DFT results

With GGA-PBEsol, we obtain for a Ta dopant on a W site in Al5WNbTi in P4/mmm (1 in 4) a substitution energy of -0.95 eV.
Calculations on the Al2GaIn2As5 (010) surface in Imm2 (8.3 Å film) with r²SCAN yield an ionization potential of 5.28 eV.
Calculations on the (110) surface of MgCdTe2 in Pmn21 (11.9 Å film) with HISS yield an electron affinity of 3.41 eV.
With GGA-PBEsol, we obtain for a film, in (0001) orientation, of W3Ti2 (about 9 Å thick ({111} on the underlying cubic axes), with Al for the outermost Ti) a work function of 4.57 eV.